First-principles data

| crystal | system | method | remark | mole fraction (at the temperature where the vapor pressure is 1 Torr) |
|---|---|---|---|---|
| gaseous Nb2(OiPr)8(OMe)2 in the saturated vapor over solid Nb2(OiPr)8(OMe)2 | 1-formula-unit primitive cell of a hypothetical P$\bar{1}$ molecular crystal, packed as in the analogous Ta compound | rev-vdW-DF2 | this method missed its lab check on differences between like compounds; melting and decomposition are ignored; this method overstates metal-organics' vapor pressures, on average over tenfold; a very soft mode may overstate the entropy and pressure; this functional's sublimation energies depend on the pseudopotentials | 0.0018 |
| gaseous AlC6H16N in the saturated vapor over solid Al2(NiPr2)2H4 | molecular crystal, space group C2/c, 2 formula units per primitive cell | r2SCAN-D4//rev-vdW-DF2 | the same calculation in rev-vdW-DF2 missed its lab check on differences between like compounds; melting and decomposition are ignored; this method overstates metal-organics' vapor pressures, on average over tenfold | 4.1e-06 |
| gaseous InC12H27O3 in the saturated vapor over solid In2(OtBu)6 | molecular crystal, space group P$\bar{1}$, 1 formula unit per primitive cell, idealized ordered version of a disordered crystal | PBE0-D4//rev-vdW-DF2 | the same calculation in rev-vdW-DF2 missed its lab check on differences between like compounds; melting and decomposition are ignored; this method overstates metal-organics' vapor pressures, on average over tenfold; a very soft mode may overstate the entropy and pressure | 7e-10 |
| gaseous CuC7H12N3 in the saturated vapor over solid Cu2(C7H12N3)2 (C7H12N3 has SMILES C1CN=C2[N-]CCCN2C1) | molecular solid crystallizing in P21/c, primitive cell containing 2 formula units | r2SCAN-D4//rev-vdW-DF2 | the same calculation in rev-vdW-DF2 missed its lab check on differences between like compounds; melting and decomposition are ignored; this method overstates metal-organics' vapor pressures, on average over tenfold | 4.8e-15 |
| gaseous HgI2 in the saturated vapor over solid HgI2 | layered form in space group P42/nmc, primitive cell containing 8 formula units | r2SCAN-D4//rev-vdW-DF2 | the same calculation in rev-vdW-DF2 missed its lab check on differences between like compounds; melting and decomposition are ignored | 1 |
| gaseous Ga2(C3H7S)6 in the saturated vapor over solid Ga2(C3H7S)6 (C3H7S has SMILES CC(C)[S-]) | molecular crystal, space group P$\bar{1}$, 1 formula unit per primitive cell, hypothetical structure derived from the Al analogue, idealized ordered version of a disordered crystal | rev-vdW-DF2 | this method missed its lab check on differences between like compounds; melting and decomposition are ignored; this method overstates metal-organics' vapor pressures, on average over tenfold; this functional's sublimation energies depend on the pseudopotentials | 0.18 |
| gaseous BiC4H10 in the saturated vapor over solid Bi2(Et)4 | molecular solid crystallizing in P21/c, primitive cell containing 2 formula units | rev-vdW-DF2 | this method missed its lab check on differences between like compounds; melting and decomposition are ignored; this method overstates metal-organics' vapor pressures, on average over tenfold; this functional's sublimation energies depend on the pseudopotentials | 5.4e-09 |